Calculated properties

| Formula | Symmetry | Method | Remark | Formation energy from the elements [eV atom⁻¹] |
|---|---|---|---|---|
| MoSi6Ta2 | C222, #21 | PBE | doubtful: it includes the strain energy of another functional's geometry | -0.45 |
| ReSSe | P-6m2, #187 | r2SCAN+rVV10 | - | -0.26 |
| B3InN4 | Pmm2, #25 | PBE+D3(BJ) | - | -0.09 |
| S5TaV | I4mm, #107 | PBEsol | - | -0.41 |